{"formula": "bixbyite In2O3", "sg": "Ia-3, No. 206", "case": "native O interstitial complexed with Ga on the In site (O(i)–Ga(In)), charge 0, C1 symmetry, local vibrational mode: the only one, mainly a stretch of O-O", "xc": "r²SCAN", "mode kinetic energy fraction on the defect O": 0.51, "normalised kinetic energy distribution (KED) weight in the mode for a neighbouring O atom 1.49 Å away from the defect's O": 0.48, "angle of the mode eigenvector to a ⟨111⟩ axis at the defect's oxygen atom [°]": 16}
{"formula": "gaseous InF(NH2)", "case": "name: amidofluoroindium", "xc": "ωB97M-V without VV10//ωB97X-D3(BJ)", "dipole moment [D]": 3.46}
{"formula": "amorphous HfO2 film on a monolayer of WS2", "case": "Hf atom (bonded to 5 O at 1.99 to 2.13 Å; 2.1 Å into the amorphous HfO2 from the interface) in a stack", "xc": "HSE06 ΔSCF on HSE06+D3(BJ) geometries", "remark": "atoms' shifts narrowly missed their lab check; one small model of the interface; the frozen core made Hf's shifts 21% too large in test molecules", "Hf 4f chemical shift from the average binding energy in the bulk-like region of the amorphous HfO2 [eV]": -0.37}
{"formula": "Ga1 In1 O4 Zn1", "sg": "P2/m, No. 10", "case": "N on the O site (N(O)), Ga and Zn ordered in rows, charge +1, spin 1, on the O site with 2 Ga and 2 Zn at a mean 1.99 Å, about Cs symmetry, nucleus: O with 1 Zn at 1.97 Å and 3 In at 2.17 to 2.18 Å, 2.84 Å from the atom with the most spin, mean of 2 alike", "xc": "HSE06", "remark": "this charge is never the stable one", "¹⁷O isotropic hyperfine coupling constant [MHz]": -9.38, "anisotropic ¹⁷O hyperfine coupling constant b (A∥ = a + 2b) [MHz]": -6.66, "quadrupolar coupling constant χ of oxygen-17 [MHz]": -1.19, "asymmetry parameter η": 0.31, "site spin magnetisation (Voronoi-cell integration) [electrons]": 0.077, "s-orbital spin population in the atom's PAW sphere [electrons]": 0.003}
{"formula": "Al1 Ru1", "sg": "Pm-3m, No. 221", "case": "unsupported (100) film with a thickness of 1.04 nm, made, 7 atomic layers, Al-terminated on both sides, ordered O adlayer of 5.6 atoms/nm² on the top surface", "xc": "r²SCAN", "z(O) − z(highest film atom) [Å]": 0.91, "d_min(O_ads–Al) [Å]": 1.82}
{"formula": "adsorbate-free W(110)", "case": "N atom (in C8H24N4Ta; bonded to 2 C and Ta) of reacted Ta(NMe2)5 (split into C8H24N4Ta (on W) and C2H6N (on W)), areal coverage of 0.88 per square nanometer", "xc": "r²SCAN on r²SCAN+rVV10 geometries", "remark": "other products may be lower", "Bader atomic charge q(N) in the electronic ground state [e]": -1.27}
{"formula": "gas-phase reaction CH3CH2SH + cyclo[NHSiH2NHSiH2] → CH3CH2SSiH2NHSiH2NH2", "case": "second reactant: a molecular model of a silazane ring of two Si; surface modeled: silicon nitride", "xc": "transition-state theory with Eckart tunneling on PBE0-D3(BJ)//ωB97X-D3(BJ)", "remark": "not checked against measurements; a structure keeps a stray imaginary mode", "log10 of the bimolecular rate constant in cm³/(molecule·s) at 100 °C (high-pressure limit)": -24.7, "log10 of the bimolecular rate constant in cm³/(molecule·s) at 200 °C (high-pressure limit)": -22.8, "log10 of the bimolecular rate constant in cm³/(molecule·s) at 300 °C (high-pressure limit)": -21.5, "log10 of the bimolecular rate constant in cm³/(molecule·s) at 400 °C (high-pressure limit)": -20.6}
{"formula": "wurtzite AlN alloyed with Sc at 25% of the cation sites", "case": "(0001) film, εxx = εyy = 0%, single SQS cell (Al36Sc12N48)", "xc": "r²SCAN+rVV10", "remark": "the same calculation in HSE06 missed its lab check", "computed energy gap (counting any defect levels) [eV]": 3.93}
{"formula": "Si", "sg": "P63/mmc, No. 194", "case": "substitutional titanium atom occupying the silicon site at the (0001) stacking fault of type I3 (T2), charge state 0", "xc": "r²SCAN (VASP)", "defect relaxation volume away from the fault, in the bulk-like region [Å^3]": 9.1}
{"formula": "gaseous Pt(CH3)2(CO)2", "xc": "PBE0-D3(BJ)", "electric dipole moment [D]": 0.98, "highest occupied molecular orbital energy [eV]": -7.71, "computed HOMO-LUMO gap (E_LUMO − E_HOMO) [eV]": 5.66, "vibrational energy at 0 K [kJ/mol]": 236.0, "standard molar entropy S°_m(298 K) [J/(mol K)]": 414}
{"formula": "cubic diamond (C)", "case": "native C interstitial complexed with a native C interstitial (C(i)–C(i)), lowest-energy configuration for each charge state", "xc": "DD-r²SCAN", "relaxation volume of the defect with charge -1, electron chemical potential at the VBM [Å^3]": 20.9, "defect relaxation volume in charge state -1 at EF = E_CBM [Å^3]": 20.0, "min. slope of formation energy vs. (001) biaxial tensile strain across orientational variants of the defect, q = -1, EF = VBM [meV/%]": -1342, "biaxial strain coefficient of the defect formation energy ((001) plane, tensile positive), highest value over all orientations, charge state -1, Fermi energy at the valence-band edge [meV/%]": -771, "minimum ∂E_form/∂ε over orientations, uniaxial tension along [110] with lateral relaxation, charge state -1, Fermi level at Ev [meV/%]": -799, "max ∂E_form/∂ε for [110] uniaxial stress, tension positive, maximum taken over orientations, charge state q = -1, εF = VBM [meV/%]": -254}
{"formula": "AlMe3 adsorbed on dried amorphous SiO2, with strained, exposed Si and 1.4 free OH per nm²", "case": "coverage 0.69 per nm², reacted: split into AlC2H6 (on O) and CH3 (on Si), 1 Al-C bond opened", "xc": "HSE06-D3//r²SCAN+rVV10", "remark": "the same calculation in r2SCAN+rVV10 missed its lab check; one small patch, and a learned potential made the glass; counts from the monomer, though the vapour can be largely dimers; the surface is metastable, as it has a lower form; other products may be lower", "adsorption energy of the reacted state relative to the gas-phase molecule (negative if exothermic) [eV]": -3.91}
{"formula": "gas-phase dissociative ionization e⁻ + HfCp(OH)3 → HfCp(OH)2⁺ + OH + 2 e⁻", "xc": "B2GP-PLYP-D3(BJ)//ωB97X-D3(BJ)", "remark": "not checked against measurements", "0 K thermochemical threshold energy [eV]": 11.22}
{"formula": "aqueous conversion of [Fe(NO2)(H2O)5]²⁺ (pentagonal bipyramidal, sextet, ligand bound by 2 O) to [Fe(NO2)(H2O)5]²⁺ (octahedral, sextet, ligand bound by 1 N)", "case": "ligand, in any protonation state: nitrite", "xc": "LC-ωPBE-D3(BJ)/SMD//B3LYP-D4 with no outer waters", "remark": "not checked against measurements", "standard Gibbs energy difference (products − reactants) at 25 °C [kJ/mol]": 10.9}
{"formula": "two-atom system of uncharged Mn and Ag in free space", "case": "in the lowest electronic state located", "xc": "scalar-relativistic r²SCAN", "energy gap between the two lowest electronic configurations found at 0.25 Å [eV]": 0.50, "energy gap between the two lowest electronic configurations found at 0.35 Å [eV]": 0.14, "energy gap between the two lowest electronic configurations found at 0.4 Å [eV]": 0.72, "energy gap between the two lowest electronic configurations found at 0.45 Å [eV]": 0.71, "energy gap between the two lowest electronic configurations found at 0.5 Å [eV]": 0.26, "energy gap between the two lowest electronic configurations found at 0.6 Å [eV]": 0.71}
{"formula": "amorphous InGaZnO_x (In/Ga/Zn molar ratio 3/2/1)", "case": "O atom (bonded to 2 In and 1 Ga; 3.31 Å from the defect) at an O vacancy (charge 0; the missing O was bonded to 3 In and 1 Ga; nearest metals In at 1.4 Å, Ga at 2.1 Å, In at 2.3 Å, In at 2.6 Å and Zn at 3.3 Å)", "xc": "LAK on r²SCAN geometries", "remark": "such values missed their lab check; a learned potential made the glass; it may ionize in a larger cell", "¹⁷O quadrupole coupling C_Q (eQV_zz/h) [MHz]": 5.08}
{"formula": "P in place of one Al atom in the top plane of the Al-terminated θ-CuAl2(001) surface", "xc": "rev-vdW-DF2", "z(P) − z(top atoms of clean surface) [Å]": 0.11, "off-center displacement of P [Å]": 0.39, "closest phosphorus–copper contact distance [Å]": 2.40, "closest phosphorus–aluminum contact distance [Å]": 2.54, "Bader effective charge of P [e]": -1.05, "maximal displacement magnitude among host atoms [Å]": 0.50}
{"formula": "[HfF(OH)(H2O)5]²⁺(aq) ⇌ [HfF(OH)2(H2O)4]⁺(aq) + H⁺(aq)", "xc": "ωB97M-V/SMD//B3LYP-D4 with 12 explicit outer waters plus a DLPNO-CCSD(T) correction found without them", "remark": "the same calculation in ωB97M-V/SMD missed its lab check; the method's mean absolute error on like measurements is 1.9 log units", "acid ionization constant (pK_a) at 25 °C": 3.4}
{"formula": "gas-phase reaction SiMe3(OMe) → SiMe3 + OMe", "xc": "ωB97M(2)//PBE0-D3(BJ)", "remark": "not checked against measurements", "ΔH_diss(298 K) of the bond [kJ/mol]": 493.7}
{"formula": "SiO2/4H-SiC stack with (0001) and (000-1) interfaces (model 4)", "case": "model's 11 Si atoms bonded to three C and one O in the 4H-SiC in a stack", "xc": "PBEsol on HSE06 geometries", "remark": "atoms' shifts narrowly missed their lab check; one small model of the interface; the frozen core made Si's shifts 12% too large in test molecules", "mean initial-state Si 2p binding-energy shift (relative to the mean line inside the 4H-SiC) [eV]": 0.27, "lowest initial-state Si 2p binding-energy shift (relative to the mean line inside the 4H-SiC) [eV]": 0.15, "highest initial-state Si 2p binding-energy shift (relative to the mean line inside the 4H-SiC) [eV]": 0.42}
{"formula": "one hafnium atom incorporated on the molybdenum sublattice of tetragonal MoSi2 at 3.1 Å below the silicon-terminated (112) face", "xc": "rev-vdW-DF2", "remark": "this method missed its lab check on pure metals", "Hf-for-Mo substitution energy vs. solid hafnium and molybdenum [eV]": 0.70, "segregation energy E_seg with respect to the same type of site at a depth of 5.0 Å (negative if this site is favoured) [eV]": -0.37}
{"formula": "Ce-substituted Pca2₁ ZrO2, 6.25% of cation sites", "case": "(001) thin film under +3% epitaxial strain, equal biaxial, one Zr30Ce2O64 SQS supercell, single-domain, Cartesian 1 along the longest lattice vector of the polar cell, 3 along +P with fluorite as the zero of polarization", "xc": "r²SCAN+rVV10", "clamped-ion piezoelectric constant e33 [C/m²]": 0.58, "internal-relaxation part of the piezoelectric stress coefficient e33 [C/m²]": -3.24, "frozen-ion elastic constant C33 [GPa]": 388}
{"formula": "two-atom system of uncharged Y and Pd in free space", "case": "lowest electronic state found, unrestricted calculation", "xc": "scalar-relativistic r²SCAN", "⟨S²⟩ value at R = 2.2 Å": 0.77}
{"formula": "CH3CH2OH* + Cl* → CH3CH2O* + HCl* on Ru(0001)", "xc": "harmonic transition-state theory on r²SCAN+rVV10//rev-vdW-DF2", "remark": "the same calculation in rev-vdW-DF2 missed its lab check on barriers", "common logarithm of the rate constant of the forward reaction in s⁻¹ per site, at 200 °C and unit coverages": -5.1, "common logarithm of the rate constant of the forward reaction in s⁻¹ per site, at 300 °C and unit coverages": -1.8, "common logarithm of the rate constant of the forward reaction in s⁻¹ per site, at 400 °C and unit coverages": 0.6, "log10 of the reverse rate coefficient in s⁻¹ per surface site at 300 °C, for unit coverages of the reacting species": 8.2}
{"formula": "two-atom system of uncharged Ni and Cs in free space", "case": "in the lowest electronic state located", "xc": "scalar-relativistic r²SCAN", "E_HOMO at R = 1.3 Å [eV]": -2.84, "E_HOMO at R = 1.4 Å [eV]": -2.86, "E_HOMO at R = 1.5 Å [eV]": -2.87, "E_HOMO at R = 1.6 Å [eV]": -2.88, "E_HOMO at R = 1.8 Å [eV]": -2.94, "E_HOMO at R = 2 Å [eV]": -3.05}
{"formula": "rocksalt MgO", "case": "vacant Mg site complexed with B on the Mg site (Va(Mg)–B(Mg)), lowest-energy configuration for each charge state", "xc": "HSE06", "remark": "the supercell may bias an open shell's anisotropy; a charge isn't stable at this strain; not checked against measurements", "ΔEf at +2% biaxial strain in the (001) plane, lowest-energy defect orientation, q = 0 [meV]": -128}
{"formula": "Mo6 Se8 Sn1", "sg": "R-3, No. 148", "case": "geometry optimized at the r²SCAN level", "xc": "LAK + Boltzmann transport with a constant mean free path", "remark": "the same calculation in r2SCAN missed its lab check; the mean Hall coefficient's sign depends on the scattering that is assumed", "ordinary Hall effect (OHE) coefficient in a weak a-axis magnetic field at 295 K (negative for electrons) [×10⁻¹⁰ m³/C]": 4.47, "ordinary Hall coefficient R0 in the low-field limit (T = 295 K, H ∥ c, negative for electrons) [×10⁻¹⁰ m³/C]": -2.45, "ordinary Hall coefficient R0 in the weak-field limit at 295 K, averaged over directions (negative for electron-like carriers) [×10⁻¹⁰ m³/C]": 2.16}
{"formula": "gaseous GeH3(iPr)", "case": "name: isopropylgermane", "xc": "ωB97M-V without VV10//ωB97X-D3(BJ)", "remark": "not checked against measurements", "average static electronic dipole polarizability [Å^3]": 10.8}
{"formula": "amorphous In-Zn-O with In:Zn = 5:1", "case": "O atom (bonded to 4 In; 3.11 Å from the defect) at an O vacancy (charge +2; the missing O was bonded to 3 In and 1 Zn; nearest metals Zn at 2.5 Å, In at 2.6 Å, In at 2.7 Å, In at 2.7 Å and In at 3.0 Å)", "xc": "r²SCAN", "remark": "not checked against measurements; a learned potential made the glass; without the cell's charged background, about 0.2 eV higher per unit of positive charge; with the core hole its sign may differ", "O 1s binding energy shift in the initial-state approximation, relative to the O mean in the pristine film [eV]": 0.94, "initial-state chemical shift of the O 1s XPS binding energy from the same atom's defect-free value [eV]": 0.25}
{"formula": "amorphous Si3N4 surface with 4.3 NH2 nm⁻² and 4.3 NH nm⁻²", "case": "reaction NH2* + pyrrole → NC4H4* + NH3, in-plane cell area 1.16 nm², pressure of the gas 10 Pa", "xc": "transition-state theory on ωB97M-V//r²SCAN+rVV10", "remark": "r2SCAN+rVV10 missed its lab check on sticking probabilities; its edge-sharing tetrahedra may be unusually reactive; one patch of a glass that a learned potential made; the slab has a lower form; with estimated vibrations", "log10 of the site-normalized net reaction rate in s⁻¹ at 150 °C, with competing channels neglected": -11.2, "log10 of the site-normalized net reaction rate in s⁻¹ at 250 °C, with competing channels neglected": -9.1, "log10 of the site-normalized net reaction rate in s⁻¹ at 350 °C, with competing channels neglected": -7.7, "log10 of the site-normalized net reaction rate in s⁻¹ at 450 °C, with competing channels neglected": -6.7}
{"formula": "the gas-phase dissociative electron attachment e⁻ + PdS → Pd⁻ + S", "xc": "B2GP-PLYP-D3(BJ)//ωB97X-D3(BJ)", "remark": "not checked against measurements", "0 K thermochemical threshold energy [eV]": 2.27}
{"formula": "adatom of Au on free-standing puckered monolayer SnSe", "xc": "HSE06", "remark": "the defect holds the carrier little better than the perfect sheet does; the same atoms are lower as another defect; an unsure charge correction; such values missed their lab check", "double acceptor level (-1/-2) above Ev [eV]": 2.05, "double acceptor level (-1/-2) below Ec [eV]": -0.45, "position of the -1/-2 defect transition level relative to E_vac [eV]": -2.72}